- SiH3(ads) on TiSi2(111) (C54 phase, Si termination) with a precoverage of 15.4 Si/nm², surface cell area 1.36 nm²: rev-vdW-DF2 (remark: the surface itself rearranges; the layer rearranges into a lower form than its reference; the layer is metastable) d_min(Si_ads-Si_surf) 2.38 angstrom, r(Si–H) within the adsorbate 1.50 angstrom
- SiFCH3–NiSi(010) adsorption system (nickel/silicon surface termination, Miller indices in the b < a < c setting): rev-vdW-DF2 d_min(Si_ads-Si_surf) 2.36 angstrom, r(C–H) within the adsorbate 1.10 angstrom, r(C–Si) within the adsorbate 1.87 angstrom, r(Si–F) within the adsorbate 1.63 angstrom
- SiI3N(CH3)2 on a tetragonal MoSi2(110) surface terminated by both Mo and Si atoms: rev-vdW-DF2 d_min(Si_ads-Si_surf) 2.60 angstrom, shortest adsorbate-to-substrate I–Mo bond distance 2.82 angstrom, r(C–N) within the adsorbate 1.46 angstrom, r(N–Si) within the adsorbate 1.75 angstrom, r_max(Si–I), adsorbate-internal bonds 2.94 angstrom
- SiH2F adsorbed on Si-terminated tetragonal WSi2(112): rev-vdW-DF2 (remark: some starts fell apart, so it may be short-lived) d_min(Si_ads-Si_surf) 2.34 angstrom, r(F–Si) within the adsorbate 1.62 angstrom, r(Si–H) within the adsorbate 1.50 angstrom
- SiBr2Cl adsorbed on Si-terminated ZrSi2(021) (axes c < a < b): rev-vdW-DF2 d_min(Si_ads-Si_surf) 2.31 angstrom, shortest adsorbate-to-substrate Br–Zr bond distance 3.15 angstrom, r(Cl–Si) within the adsorbate 2.07 angstrom, r_max(Si–Br), adsorbate-internal bonds 2.29 angstrom
- SiHF adsorbed on the (10-12) facet of TaSi2 with Si as the terminating layer: rev-vdW-DF2 (remark: the surface itself rearranges) d_min(Si_ads-Si_surf) 2.42 angstrom, shortest adsorbate-to-substrate Si–Ta bond distance 2.57 angstrom, shortest adsorbate-to-substrate H–Ta bond distance 1.97 angstrom, r(F–Si) within the adsorbate 1.61 angstrom, r(Si–H) within the adsorbate 1.62 angstrom
- SiBr2 adsorbed on the (10-12) facet of NbSi2 with Si as the terminating layer: rev-vdW-DF2 d_min(Si_ads-Si_surf) 2.41 angstrom, shortest adsorbate-to-substrate Si–Nb bond distance 2.52 angstrom, shortest adsorbate-to-substrate Br–Nb bond distance 2.88 angstrom, r_max(Br–Si), adsorbate-internal bonds 2.38 angstrom